Task: estimate the r2SCAN meta-GGA result for In4Bi (space group C2/m).
Answer: DOS near E_F (about ±0.2 eV) 0.409 states/eV per atom

Task: estimate the optPBE-vdW result for the (001) CoAl12 surface (space group Im-3) (11.1-Å-thick slab) (remark: doubtful: the k-mesh, or the interpolation on it, may be too coarse).
Answer: DOS near E_F (about ±0.2 eV) 0.398 states/eV per atom

Q: What does r2SCAN meta-GGA give for the (10-10) Mg5Bi surface (space group R32) (6.4-Å-thick slab) (remark: doubtful)?
A: The DOS near E_F (about ±0.2 eV) is 0.356 states/eV per atom.

Task: estimate the MS-PBEl result for the (110) PdSn surface (space group Pnma) (9.9-Å-thick slab) (remark: doubtful).
Answer: DOS near E_F (about ±0.2 eV) 0.349 states/eV per atom

Q: What does HISS give for the (010) IrAg2Zn8 surface (space group Immm) (10.1-Å-thick slab) (remark: doubtful)?
A: The DOS near E_F (about ±0.2 eV) is 0.253 states/eV per atom.

Q: What does DFT (PBEsol) give for the (100) surface of CaNiSi3 (space group I4mm) (4.0 Å film) (remark: doubtful)?
A: The DOS near E_F (about ±0.2 eV) is 0.609 states/eV per atom.

Task: estimate the DFT (PBEsol) result for a (0001)-oriented film of Mg3La (~8 Å thick, outermost La replaced by Cd) (remark: doubtful).
Answer: DOS near E_F (about ±0.2 eV) 0.638 states/eV per atom

Q: What does r2SCAN meta-GGA give for a (110)-oriented film of VPt3Zn2 (film thickness ca. 8 Å, Miller indices {110} in the underlying tetragonal lattice, Au substitution at the outermost Pt positions)?
A: The DOS near E_F (about ±0.2 eV) is 0.564 states/eV per atom, the spin polarization near E_F is 21.59 % and the maximum local spin moment is 2.482 μ_B.

Task: estimate the DFT (PBEsol) result for the (110) Sc3Ru2Co surface (space group P4/mmm) (8.9-Å-thick slab).
Answer: DOS near E_F (about ±0.2 eV) 1.057 states/eV per atom

Task: estimate the DFT (PBEsol) result for the (110) Mg3Au2In surface (space group Pmc2_1) (11.9-Å-thick slab) (remark: doubtful).
Answer: DOS near E_F (about ±0.2 eV) 0.356 states/eV per atom

Q: What does HSE06 hybrid DFT give for the (110) Y4RhNi surface (space group C2/c) (12.4-Å-thick slab)?
A: The DOS near E_F (about ±0.2 eV) is 0.745 states/eV per atom.

Q: What does r2SCAN+SOC give for the (100) surface of TiPtPdAu (space group I-4m2) (5.9 Å film)?
A: The DOS near E_F (about ±0.2 eV) is 0.785 states/eV per atom.

Q: What does r2SCAN+D3(BJ)+SOC give for AgAl (space group C2/m)?
A: The DOS near E_F (about ±0.2 eV) is 0.253 states/eV per atom.

Q: What does r2SCAN meta-GGA give for CoAlF6 (space group R-3)?
A: The DOS near E_F (about ±0.2 eV) is 0.649 states/eV per atom, the spin polarization near E_F is -100 % and the maximum local spin moment is 3.229 μ_B.

Q: What does EV93 give for the (110) Ti4TaAl5 surface (space group P4/mmm) (7.9-Å-thick slab)?
A: The DOS near E_F (about ±0.2 eV) is 0.949 states/eV per atom.

Task: estimate the SOGGA result for HfNb2Sn (space group P2_1/m).
Answer: DOS near E_F (about ±0.2 eV) 0.856 states/eV per atom